Computed values

Mg2ZnAs2 (Ibam) was studied in PET-OMat-S (machine-learned potential), where its B0 equals 56 GPa.
YScCSe (No. 186) was studied in PET-OMAD-S (machine-learned potential), where its B0 equals 107 GPa.
CsCl-type VRu was studied in PBEsol, where its B0 equals 277 GPa.
TaWC₂ (No. 44) was studied in PBEsol, where its B0 equals 355 GPa.